Simulation summary

HSE06 on r²SCAN geometries predicts that an In atom (neighbours O at 2.10, 2.14, 2.19, 2.21 and 2.25 Å; nearest metal In at 3.23 Å; 4.96 Å from the defect) at an O vacancy (charge +1; the missing O was bonded to 1 In, 1 Ga and 2 Zn; nearest metals Ga at 1.9 Å, Zn at 2.2 Å, Zn at 2.3 Å, In at 2.5 Å and Zn at 3.3 Å) in non-crystalline InGaZnO4 (remark: a learned potential made the glass; it may ionize in a larger cell; this form is never the stable one in HSE06) has a Ns↑ − Ns↓ in the atom's PAW sphere of 0.008 electrons, a np↑ − np↓ within the atomic PAW sphere of 0.003 electrons and a d-projected spin population within the atomic PAW sphere of 0.000 electrons.